Computed values

Calculations on SrAs2Se3S (#1) (P1 configuration, 41% heteroatomic pairs) with MN15 (remark: doubtful: it includes the strain energy of another functional's geometry) yield an energy per atom referenced to the P1-ordered phase with 54% unlike pairs of 10.40 meV per atom.